DFT results

| Compound | Space group | System | Theory | Result | experiment |
|---|---|---|---|---|---|
| GeSi2O6 | C2 | uniaxial strain ε = +1% along [001] | PET-OMAD-S (machine-learned potential) | strain energy per atom 0.380 meV/atom; stress along the uniaxial loading direction (positive for tension) 0.899 GPa | - |
| Ga3Co2Tm | Cmcm | - | PBE | unit-cell parameter a 9.046 Å; lattice parameter b 7.774 Å; c-axis lattice parameter 5.332 Å | - |
| NiCoPtSi6 | I4mm | - | MACE-MPA-0 (machine-learned potential) | frequency of the lowest Γ-point optical mode (negative values denote imaginary frequencies) 58.57 1/cm | - |
| BiRbO2 | R-3m | - | WC | formation energy per atom -1.39 eV/atom | - |
| Ga3PAs2 | P63mc | - | PBE | volume 22.7 Å³ per atom | - |
| InSe | - | two-dimensional structure | LDA | hole conductivity effective mass (directional harmonic mean) 3.729 m_e | - |
| MoTaS4 | - | two-dimensional structure, same cell size and shape as TaMoSe4 | PBEsol | work function 6.09 eV | - |
| BAlP2 | P-4m2 | +3% shear deformation between [110] and [001] | PET-OMat-S (machine-learned potential) | strain energy per atom 4.032 meV/atom; stress in shear 2.653 GPa | - |
| Ni3NbLi4O8 | R-3m | - | r²SCAN | net spin moment 0.31 Bohr magnetons per atom | - |
| Ge2Sb2SeTe4 | Cm | -4.5% biaxial strain parallel to (010) | PBEsol | average of the two in-plane principal stresses (tension taken as positive) -5.250 GPa | - |
| rock-salt PbTe | Fm-3m | at p = 3 GPa | PBE0@PBE | calculated smallest valence-to-conduction band gap at the same k-point 1.308 eV | PbTe (rocksalt, Fm-3m) at ambient pressure: smallest direct gap = 0.32 eV (300 K, direct) |
| VTiO4 | Cmmm | uniaxial strain ε = -0.5% along [001] | PW91 | net spin moment 0.17 Bohr magnetons per atom | - |
| Ru5CoSi2Ge | Amm2 | - | PBEsol | formation energy per atom -0.24 eV/atom | - |
| wurtzite ZnSe | P63mc | -3% biaxial strain in the (0001) plane | PET-MAD-S 1.6 (machine-learned potential) | strain energy per atom 16.90 meV/atom; average of the two in-plane principal stresses (tension taken as positive) -4.155 GPa | - |
| AlGaInSb3 | P3m1 | - | PET-OMat-S (machine-learned potential) | frequency of the lowest Γ-point optical mode (negative values denote imaginary frequencies) 32.06 1/cm | - |
| TaBiBa2O6 | Pmm2 | +3% biaxial strain parallel to (001) | PBE | strain energy per atom 7.058 meV/atom; average of the two in-plane principal stresses (tension taken as positive) 2.007 GPa | - |